orthorhombic Cd$_2$S$_4$TeZn$_3$ (Imm2, No. 44) was studied in PET-OMat-S (machine-learned potential), where its bulk modulus K equals 56 GPa.
The (100) surface plane of tetragonal LiFeAs (lithium iron arsenide) (P4/nmm, No. 129) (5.6 Å slab) was studied in SevenNet-l3i5 (machine-learned potential), where its γ$_{surf}$ equals 1.0 J m-2.
Within LDA, a two-dimensional crystal of SSeW (remark: doubtful) is found to have an electron affinity χ of 3.7 eV.
A two-dimensional crystal of rhombohedral ScCl$_3$ (scandium chloride) (R-3, No. 148) (2 layers thick) was studied in r2SCAN+D3(BJ), where its theoretical bandgap equals 4.3 eV.
a zinc-blende InN(110) slab (8.9 Å slab) was studied in WC, where its ionisation energy equals 5.2 eV.
Within PBE, carbon substituting for boron in tetragonal LaRu$_2$Al$_2$B (lanthanum ruthenium aluminum boride) (P4/mmm, No. 123) (12.5% C doping) is found to have an electronic DOS in a window of about ±0.4 eV centered on the Fermi energy of 0.409 states/eV per atom.
monoclinic In$_3$N$_{13}$Sc$_6$Si$_2$Y$_6$ (Cm, No. 8) (dopants on nearby sites) was studied in HSEsol, where its theoretical energy gap between occupied and unoccupied states equals 0.471 eV.
Within HSE06@PBE, the (11-20) surface plane of trigonal CdZn$_2$Se$_3$ (cadmium zinc selenide) (P3m1, No. 156) (4.2 Å slab) is found to have an electron affinity χ of 3.4 eV.
Within PBEsol, delafossite CoO$_2$Pt is found to have a V/N of 10 Å³ per atom.
Within r²SCAN, a two-dimensional crystal of Tl$_5$InI$_6$ (thallium indium iodide) (remark: doubtful: it includes the strain energy of another functional's geometry) is found to have an E$_{form}$ of -0.8 eV per atom.
A film with its surfaces parallel to the (10-10) planes of TaNbN$_2$ (tantalum niobium nitride) (thickness ≈ 10 Å, C substituted for the outermost N) was studied in PBEsol, where its mean nearest-neighbour (NN) spacing equals 2.162 Å, its separation of the outermost nuclei along the surface normal equals 8.851 Å and its d$_{NN}$ between a substituted site and the rest of the film equals 2.095 Å.
orthorhombic Fe-Pd-Ni compound FePdNi (Imm2, No. 44) was studied in PBEsol, where its electronic DOS in a window of about ±0.2 eV centered on the Fermi energy equals 0.729 states/eV per atom, its ⟨v$_F$⟩ equals 3.721 10⁵ m/s, its DOS spin polarization near E$_F$ equals -57.06 % and its largest local magnetic moment (spin contribution) equals 2.854 Bohr magnetons.
Within PBEsol, a tetragonal Fe-Co-Ni compound Fe$_2$CoNi$_2$(110) slab (I4/mmm, No. 139) (3.5 Å slab) is found to have a vacuum work function of 4.8 eV.
Within HSEsol, rhombohedral F$_6$RbSb (R-3, No. 148) is found to have a theoretical bandgap of 7.6 eV.
Within PBE, a two-dimensional crystal of Mo$_3$S$_4$Se$_4$W (remark: doubtful: it includes the strain energy of another functional's geometry) is found to have an alloy formation energy referenced to the corresponding WSSe and MoSSe sheets of -1.693 meV/atom.
Within PBE, a neutral germanium interstitial in cubic GeSi$_7$ (P-43m, No. 215) (supercell size: 32 atoms) is found to have a theoretical largest eigenvalue gap in the neighborhood of the Fermi level of 0.413 eV and a theoretical energy gap between occupied and unoccupied states of 0.000 eV.